DFT results

r²SCAN run on Y-Ru-Rh compound Y6RuRh5 (space group Cmmm), 99Ru Mössbauer spectrum finished: isomer shift against Ru metal (Ru) = -0.20 mm/s, quadrupole coupling (Ru) = 0.03 mm/s
r²SCAN run on ScRuSb2 (scandium ruthenium antimonide) (space group P4/nmm), 99Ru Mössbauer spectrum finished: isomer shift against Ru metal (Ru) = -0.55 mm/s, quadrupole coupling (Ru) = 0.02 mm/s, field gradient Vzz (Ru) = 0.26 ×10²¹ V/m², field gradient's asymmetry (Ru) = 0.00
r²SCAN run on Ru2PdPt8 (space group C2/m), 99Ru Mössbauer spectrum finished: isomer shift against Ru metal (Ru) = -0.29 mm/s, quadrupole coupling (Ru) = -0.03 mm/s, field gradient Vzz (Ru) = -0.37 ×10²¹ V/m², field gradient's asymmetry (Ru) = 0.78
r²SCAN run on Sc-Ni-Ru compound Sc4Ni3Ru (space group P4/mmm), 99Ru Mössbauer spectrum finished: isomer shift against Ru metal (Ru) = -0.03 mm/s, quadrupole coupling (Ru) = 0.38 mm/s, field gradient Vzz (Ru) = 4.93 ×10²¹ V/m², field gradient's asymmetry (Ru) = 0.00
r²SCAN run on TaRu2P (space group Cmcm), 99Ru Mössbauer spectrum finished: isomer shift against Ru metal (Ru) = -0.21 mm/s, quadrupole coupling (Ru) = -0.29 mm/s, field gradient Vzz (Ru) = -3.80 ×10²¹ V/m², field gradient's asymmetry (Ru) = 0.26
r²SCAN run on ScMgRuPd (space group P4mm), 99Ru Mössbauer spectrum finished: isomer shift against Ru metal (Ru) = -0.30 mm/s, quadrupole coupling (Ru) = 0.37 mm/s, field gradient Vzz (Ru) = 4.75 ×10²¹ V/m², field gradient's asymmetry (Ru) = 0.00
r²SCAN run on K2URuO6 (space group Fm-3m), 99Ru Mössbauer spectrum finished: isomer shift against Ru metal (Ru) = -0.24 mm/s, quadrupole coupling (Ru) = 0.63 mm/s, field gradient Vzz (Ru) = 8.17 ×10²¹ V/m², field gradient's asymmetry (Ru) = 0.00
r²SCAN run on La2CoRuO8 (lanthanum cobalt ruthenium oxide) (space group P-1), 99Ru Mössbauer spectrum finished: isomer shift against Ru metal (Ru) = 0.45 mm/s, quadrupole coupling (Ru) = 0.86 mm/s, field gradient Vzz (Ru) = 11.1 ×10²¹ V/m², field gradient's asymmetry (Ru) = 0.40
r²SCAN run on Sc-Ru-Zn compound Sc3RuZn8 (space group P3m1), 99Ru Mössbauer spectrum finished: isomer shift against Ru metal (Ru) = -0.62 mm/s, quadrupole coupling (Ru) = 0.10 mm/s, field gradient Vzz (Ru) = 1.32 ×10²¹ V/m², field gradient's asymmetry (Ru) = 0.00
r²SCAN run on Mg2RuH6 (magnesium ruthenium hydride) (space group Fm-3m), 99Ru Mössbauer spectrum finished: isomer shift against Ru metal (Ru) = -0.08 mm/s, quadrupole coupling (Ru) = 0.00 mm/s
r²SCAN run on Ti-Cr-Ru-Ga compound TiCrRuGa (space group F-43m), 99Ru Mössbauer spectrum finished: isomer shift against Ru metal (Ru) = -0.28 mm/s, quadrupole coupling (Ru) = 0.00 mm/s
r²SCAN run on V-Ru-Rh compound VRuRh6 (space group P4/mmm), 99Ru Mössbauer spectrum finished: isomer shift against Ru metal (Ru) = -0.06 mm/s, quadrupole coupling (Ru) = 0.08 mm/s, field gradient Vzz (Ru) = 1.01 ×10²¹ V/m², field gradient's asymmetry (Ru) = 0.00
r²SCAN run on Mo-Ru-Rh-Pt compound MoRuRhPt (space group Pmmm), 99Ru Mössbauer spectrum finished: isomer shift against Ru metal (Ru) = -0.14 mm/s, quadrupole coupling (Ru) = -0.10 mm/s, field gradient Vzz (Ru) = -1.31 ×10²¹ V/m², field gradient's asymmetry (Ru) = 0.42
r2SCAN+rVV10 run on K2RuBr4Cl2 (space group C2/m), 99Ru Mössbauer spectrum finished: isomer shift against Ru metal (Ru) = -0.43 mm/s, quadrupole coupling (Ru) = 1.33 mm/s, field gradient Vzz (Ru) = 17.1 ×10²¹ V/m², field gradient's asymmetry (Ru) = 0.02
r²SCAN run on FeRu2Ir9 (space group P4/mmm), 99Ru Mössbauer spectrum finished: isomer shift against Ru metal (Ru) = -0.18 mm/s, quadrupole coupling (Ru) = -0.05 mm/s
r²SCAN run on V2RuSi (vanadium ruthenium silicide) (space group Ama2), 99Ru Mössbauer spectrum finished: isomer shift against Ru metal (Ru) = -0.13 mm/s, quadrupole coupling (Ru) = 0.53 mm/s, field gradient Vzz (Ru) = 6.82 ×10²¹ V/m², field gradient's asymmetry (Ru) = 0.20